With r2SCAN+U, we obtain for VMo2O6 (space group P42/mnm) a n(V 3d) per atom summed over filled states of 2.9, a band center ε_3d − EF of occupied V states of -3.40 eV, a n(Mo 4d) per atom summed over filled states of 3.7, a band center ε_4d − EF of occupied Mo states of -4.10 eV, a n(O 2p) per atom summed over filled states of 4.9 and a band center ε_2p − EF of occupied O states of -4.45 eV.
Calculations on K2NiTe2 (space group Immm) with r2SCAN+rVV10 yield a n(K 3p) per atom summed over filled states of 6.0, a K 3p-band center vs. VBM (occupied states) of -14.59 eV, a n(Ni 3d) per atom summed over filled states of 9.0, a Ni 3d-band center vs. VBM (occupied states) of -1.09 eV, a n(Te 5s) per atom summed over filled states of 1.8 and a Te 5s-band center vs. VBM (occupied states) of -10.87 eV.
Calculations on UGe2 (space group Cmmm) with r²SCAN yield a n(U 6d) per atom summed over filled states of 2.9, a band center ε_6d − EF of occupied U states of -3.13 eV, a n(U 5f) per atom summed over filled states of 2.9, a band center ε_5f − EF of occupied U states of -0.73 eV, a n(Ge 4s) per atom summed over filled states of 1.3 and a band center ε_4s − EF of occupied Ge states of -8.14 eV.
With r²SCAN, we obtain for Y4AlTe (space group Pnma) a n(Y 4d) per atom summed over filled states of 2.1, a band center ε_4d − EF of occupied Y states of -1.37 eV, a n(Al 3p) per atom summed over filled states of 2.6, a band center ε_3p − EF of occupied Al states of -1.53 eV, a n(Te 5s) per atom summed over filled states of 1.6 and a band center ε_5s − EF of occupied Te states of -12.41 eV.
Calculations on CsNaU2O7 (space group P4/mmm) with r²SCAN yield a n(O 2p) per atom summed over filled states of 4.6 and an O 2p-band center vs. VBM (occupied states) of -2.32 eV.
With r2SCAN+rVV10, we obtain for Sr4AlBi4 (space group P42/nmc) a n(Al 3p) per atom summed over filled states of 2.1, a n(Bi 6s) per atom summed over filled states of 1.8, a band center ε_6s − EF of occupied Bi states of -10.08 eV, a n(Bi 6p) per atom summed over filled states of 4.4 and a band center ε_6p − EF of occupied Bi states of -1.26 eV.
Calculations on HfNiIrSn (space group F-43m) with r²SCAN yield a n(Sn 5s) per atom summed over filled states of 1.3, a band center ε_5s − EF of occupied Sn states of -9.15 eV, a n(Sn 5p) per atom summed over filled states of 3.0 and a band center ε_5p − EF of occupied Sn states of -4.53 eV.
With r2SCAN+U, we obtain for CuNi2O4 (space group Fd-3m) a n(Cu 3d) per atom summed over filled states of 9.2, a band center ε_3d − EF of occupied Cu states of -2.60 eV, a n(Ni 3d) per atom summed over filled states of 8.1, a band center ε_3d − EF of occupied Ni states of -3.66 eV, a n(O 2p) per atom summed over filled states of 5.0 and a band center ε_2p − EF of occupied O states of -4.22 eV.
With r²SCAN, we obtain for ordered Hf0.8Ti0.2N (space group I4/m) a n(Hf 5d) per atom summed over filled states of 2.4, a band center ε_5d − EF of occupied Hf states of -4.92 eV, a n(Ti 3d) per atom summed over filled states of 2.6, a band center ε_3d − EF of occupied Ti states of -3.05 eV, a n(N 2p) per atom summed over filled states of 4.2 and a band center ε_2p − EF of occupied N states of -5.78 eV.
With r²SCAN, we obtain for K2MgRh2O6 (space group R-3) a n(K 3p) per atom summed over filled states of 5.9, a band center ε_3p − EF of occupied K states of -13.69 eV, a n(Rh 4d) per atom summed over filled states of 7.0, a band center ε_4d − EF of occupied Rh states of -3.26 eV, a n(O 2p) per atom summed over filled states of 5.0 and a band center ε_2p − EF of occupied O states of -3.58 eV.
Calculations on RbCuSb2Cl8 (space group P-1) with r2SCAN+rVV10 yield a n(Rb 4p) per atom summed over filled states of 6.0, a Rb 4p-band center vs. VBM (occupied states) of -10.30 eV, a n(Cu 3d) per atom summed over filled states of 9.8, a Cu 3d-band center vs. VBM (occupied states) of -0.37 eV, a n(Sb 5s) per atom summed over filled states of 1.9 and a Sb 5s-band center vs. VBM (occupied states) of -8.46 eV.
With r2SCAN+rVV10, we obtain for Cs2PtVS4 (space group Fddd) a n(Cs 5p) per atom summed over filled states of 6.0, a Cs 5p-band center vs. VBM (occupied states) of -8.57 eV, a n(Pt 5d) per atom summed over filled states of 8.6, a Pt 5d-band center vs. VBM (occupied states) of -3.34 eV, a n(V 3d) per atom summed over filled states of 3.8 and a V 3d-band center vs. VBM (occupied states) of -2.85 eV.